First-principles data

r²SCAN + Boltzmann transport with a constant relaxation time predicts that Mg3Pd (P63cm) (r2SCAN structure) (remark: this method missed its lab check on Hall coefficients for a constant mean free path) has an ordinary Hall effect (OHE) coefficient in a weak a-axis magnetic field at 295 K (negative for electrons) of 2.31 ×10⁻¹⁰ m³/C, a normal Hall coefficient at 295 K in a weak magnetic field parallel to c (negative for n-type conduction) of -0.403 ×10⁻¹⁰ m³/C and a directional mean of the ordinary Hall coefficient for ωcτ ≪ 1 at 295 K (RH < 0 for electrons) of 1.41 ×10⁻¹⁰ m³/C. RPBE + Boltzmann transport with electron-phonon scattering predicts that NbGa₃ (I4/mmm, tetragonal) (remark: the same calculation in r2SCAN missed its lab check on Hall coefficients for a constant mean free path) has an ordinary Hall effect (OHE) coefficient in a weak a-axis magnetic field at 295 K (negative for electrons) of -19.0 ×10⁻¹⁰ m³/C, a normal Hall coefficient at 295 K in a weak magnetic field parallel to c (negative for n-type conduction) of 83.4 ×10⁻¹⁰ m³/C, a directional mean of the ordinary Hall coefficient for ωcτ ≪ 1 at 295 K (RH < 0 for electrons) of 15.2 ×10⁻¹⁰ m³/C and a Hall mobility μH limited by electron-phonon scattering (T = 295 K, from orientationally averaged quantities) of 51 cm² V⁻¹ s⁻¹. PBEsol + Boltzmann transport with a constant relaxation time predicts that BaPdSi (P213) (r2SCAN structure) (remark: the same calculation in r2SCAN missed its lab check on Hall coefficients for a constant mean free path) has an ordinary Hall effect (OHE) coefficient at 295 K (weak field, negative for electrons) of 12.7 ×10⁻¹⁰ m³/C. r²SCAN + Boltzmann transport with a constant relaxation time predicts that ZrNiBi (F-43m, cubic) (structure optimized with r2SCAN) (remark: this method missed its lab check on Hall coefficients for a constant mean free path) has an ordinary Hall effect (OHE) coefficient at 295 K (weak field, negative for electrons) of -2.90 ×10⁻¹⁰ m³/C. LAK + Boltzmann transport with a constant relaxation time predicts that YNi₃Ga₂ (P6/mmm, hexagonal) (structure optimized with r2SCAN) (remark: the same calculation in r2SCAN missed its lab check on Hall coefficients for a constant mean free path; the mean Hall coefficient's sign depends on the scattering that is assumed; so anisotropic that a polycrystal's value can lie far from the mean) has an ordinary Hall effect (OHE) coefficient in a weak a-axis magnetic field at 295 K (negative for electrons) of 0.015 ×10⁻¹⁰ m³/C, a normal Hall coefficient at 295 K in a weak magnetic field parallel to c (negative for n-type conduction) of -1.09 ×10⁻¹⁰ m³/C and a directional mean of the ordinary Hall coefficient for ωcτ ≪ 1 at 295 K (RH < 0 for electrons) of -0.352 ×10⁻¹⁰ m³/C. HSE06 + Boltzmann transport with a constant mean free path gives YPd₂O₄ (I4₁/a, tetragonal) (structure optimized with r2SCAN) (remark: the same calculation in r2SCAN missed its lab check; the mean Hall coefficient's sign depends on the scattering that is assumed; so anisotropic that a polycrystal's value can lie far from the mean; numerically unsure, as it hardly conducts in one direction) an ordinary Hall effect (OHE) coefficient in a weak a-axis magnetic field at 295 K (negative for electrons) of -1.93 ×10⁻¹⁰ m³/C, a normal Hall coefficient at 295 K in a weak magnetic field parallel to c (negative for n-type conduction) of 0.008 ×10⁻¹⁰ m³/C and a directional mean of the ordinary Hall coefficient for ωcτ ≪ 1 at 295 K (RH < 0 for electrons) of -1.28 ×10⁻¹⁰ m³/C. PBEsol + Boltzmann transport with a constant mean free path predicts that Heusler LuPd₂Sn (structure optimized with r2SCAN) (remark: the same calculation in r2SCAN missed its lab check) has an ordinary Hall effect (OHE) coefficient at 295 K (weak field, negative for electrons) of 3.43 ×10⁻¹⁰ m³/C. r²SCAN+SOC + Boltzmann transport with a constant relaxation time predicts that Ti2Ni2In (P42/mnm) (r2SCAN structure) (remark: the same calculation in r2SCAN missed its lab check on Hall coefficients for a constant mean free path; so anisotropic that a polycrystal's value can lie far from the mean) has an ordinary Hall effect (OHE) coefficient in a weak a-axis magnetic field at 295 K (negative for electrons) of 3.89 ×10⁻¹⁰ m³/C, a normal Hall coefficient at 295 K in a weak magnetic field parallel to c (negative for n-type conduction) of 7.56 ×10⁻¹⁰ m³/C and a directional mean of the ordinary Hall coefficient for ωcτ ≪ 1 at 295 K (RH < 0 for electrons) of 5.11 ×10⁻¹⁰ m³/C.